First-principles data

Pt2PdCu3 (P4/mmm, #123); DFT-LDA; density of states within about 0.4 eV of the Fermi level: 1.047 states/eV per atom